Au_Ge in germanium (at the measured lattice, charge -2, spin 1/2, about Cs symmetry, nucleus: Ge with 4 Ge at 2.45 to 2.46 Å, 6.03 Å from the atom with the most spin, mean of 2 alike) was studied in r2SCAN on HSE06 geometries (remark: sensitive to the k-mesh; the isotropic part lacks core polarization), where its isotropic ⁷³Ge hyperfine coupling a equals -17.0 MHz and its axial ⁷³Ge hyperfine coupling b (A∥ = a + 2b) equals -1.94 MHz.